Calculated properties

compound, space group, system, functional, surface energy [J/m2]
Ba2MoO3F4, "Cc, #9", (110) slab, r²SCAN, 0.44